Computed values

diamond-cubic germanium [Fd-3m, cubic]
functional: LDA
polycrystalline shear modulus in the Voigt-Reuss-Hill approximation: 55.04 GPa
polycrystalline Young's modulus (Hill): 131.8 GPa
elastic tensor component C11: 127.7 GPa
elastic tensor component C12: 45.11 GPa
elastic tensor component C44: 66.73 GPa
experiment: shear modulus 54.6 GPa, Young's modulus 131.6 GPa (isotropic aggregate from single-crystal elastic data), C11 129.2 GPa (single crystal, 273 K, high purity), C12 48.26 GPa (diamond, single crystal, 298 K), C44 68 GPa (single crystal, 298 K, adiabatic)